According to r2SCAN+rVV10, a GaSe/SnSSe van der Waals heterostructure with GaSe below and SnSSe above, AbbA CbA stacked, SnSSe sequence Se-Sn-S from the bottom (sites lettered from the bottom, anions in capitals, strained to a common lattice) (remark: not checked against measurements) has a total energy minus that of the AbbA BaC structure of 0.52 meV per unit cell, an interlayer distance between facing atomic planes of 3.243 Å, a change in electrostatic potential from the bottom vacuum to the top vacuum of -334.7 mV, an interlayer shear mode of rigid layers of 14.3 cm^-1, a rigid-layer breathing mode frequency of 25.9 cm^-1 and an interlayer electron transfer (bottom to top) of 0.95 ×10¹² cm⁻².